PtAg3 in I4/mmm, (100) surface, 8.1 Å film by HSE06 -> vacuum work function 4.56 eV
La2PdCu3 in Fmmm by r²SCAN -> density of states within about 0.4 eV of the Fermi energy 0.592 states/eV per atom
ordered GeS0.25Se0.75 in P21/m, #11 by r2SCAN+rVV10 -> harmonic average of the effective mass of holes over crystal directions 0.991 m0, arithmetic mean of the Voigt and Reuss shear moduli 20.01 GPa, Young's modulus E in the Hill approximation 48.68 GPa, Poisson's ratio νH in the Hill approximation 0.216
TiRuAl5 in P4/mmm, Co substituting for Ru, 1 in 4 by HSE06 -> density of states within about 0.4 eV of the Fermi energy 0.301 states/eV per atom
Cd6HgSeTe6 in R3m, Br substituting for Te (site 4 of 6), 1 in 18 by PET-OMat-S+D3(BJ) (machine-learned potential) -> substitution energy -0.53 eV
ordered In0.375Al0.625P0.125As0.875 in Cm, #8, neutral antisite aluminum on the arsenic sublattice (Al_{As}) (site 7 of 7), 48-atom cell by r²SCAN (remark: doubtful: the moment doesn't fit the electron count, so bands are partly filled on this k-mesh) -> total magnetization of the cell 1.778 μ_B, maximum local spin moment 0.320 μ_B
BaRh2In intermetallic, thin (10-10)-oriented layer, about 12 Å thick (on the ordered crystal's own axes) by HSE06 -> density of states within about 0.2 eV of the Fermi energy 0.249 states/eV per atom
scandium selenide (Sc2Se3) in P21/m, #11, (010) surface, 3.8 Å film by HSE06 -> EA 3.88 eV